Simulation summary

[DFT (PBEsol)] Ba3LaMg4 (P4/mmm, No. 123), (110) surface plane, 8.8 Å film: work function = 2.72 eV
[DFT (PBEsol)] CGeY3 (Cmcm, No. 63), (100) surface plane, 5.5 Å film (remark: doubtful: the cells may differ in a second way, such as a distortion that only some of them made, so their differences needn't come from the stated change): work function = 2.67 eV
[DFT (PBEsol)] LaY2In6 (P6/mmm), (10-10) surface, 22.1 Å film: work function = 4.09 eV
[hybrid DFT (HSE06)] Ag2IrZn8 (Immm, No. 71), (001) surface plane, 11.3 Å film: work function = 3.99 eV
[hybrid DFT (HSE06)] AuV8 (I4/mmm, No. 139), (101) surface plane, 11.6 Å film: work function = 3.72 eV
[DFT (r2SCAN)] Zr2TaMoC4 (R3m), (11-20) surface, 6.4 Å film: work function = 3.54 eV
[SCAN+rVV10] RuRh3 (P4/mmm), (110) surface, 5.7 Å film: work function = 5.02 eV
[DFT (PBEsol)] Co2PtSi2 (P4/mbm, No. 127), (100) surface plane, 6.6 Å film: work function = 4.93 eV
[hybrid DFT (HSE06)] Nb4Mn5Al (P4/mmm), (110) surface, 6.4 Å film (remark: doubtful): work function = 4.44 eV
[optPBE-vdW] Cr3Pd2, (110) thin film, about 8 Å thick, with V for the outermost Cr: work function = 4.93 eV
[DFT (PBEsol)] Ag5Zr (P4/mmm, No. 123), (110) surface plane, 6.2 Å film: work function = 4.23 eV
[DFT (PBEsol)] CuSr, (11-20) thin film, about 8 Å thick, with Au for the outermost Cu: work function = 3.04 eV
[DFT (r2SCAN)] La2ZnIn (P4/mmm), (110) surface, 8.0 Å film: work function = 3.19 eV
[hybrid DFT (HSE06)] CrTiHfN3 (P3m1), (11-20) surface, 4.6 Å film (remark: not the ground state; doubtful: the cells may be in different spin or electronic states, so their differences needn't come from the stated change): work function = 3.66 eV
[MS1] AlTi2Zn (P4/mmm, No. 123), (110) surface plane, 9.9 Å film: work function = 3.99 eV
[DFT (PBEsol)] As2GeHf6 (P-62m, No. 189), (10-10) surface plane, 18.7 Å film: work function = 3.93 eV
[DFT (LDA)] PtRhScSn (I-4m2, No. 119), (100) surface plane, 8.4 Å film: work function = 4.26 eV
[AM05] BiLa2SbSc2 (I4mm, No. 107), (100) surface plane, 6.8 Å film: work function = 2.51 eV
[HSEsol] WZnAl2 (I-4m2), (100) surface, 7.4 Å film: work function = 4.24 eV
[hybrid DFT (HSE06)] CaGe2MnRu (I-4m2, No. 119), (100) surface plane, 4.0 Å film: work function = 3.73 eV
[hybrid DFT (HSE06)] BaFeSi3, (100) film, about 8 Å thick (on the ordered crystal's own axes), with Co for the outermost Fe: work function = 3.25 eV
[DFT (PBEsol)] Al5Sc6Zn (Cmmm, No. 65), (010) surface plane, 14.2 Å film: work function = 3.78 eV
[HSE12s+SOC] Ba2S3Y, (10-10) thin film, about 14 Å thick (on the ordered crystal's own axes): work function = 2.44 eV
[r2SCAN+SOC] Sb3Y2Zr (I4/mmm, No. 139), (110) surface plane, 12.0 Å film: work function = 3.75 eV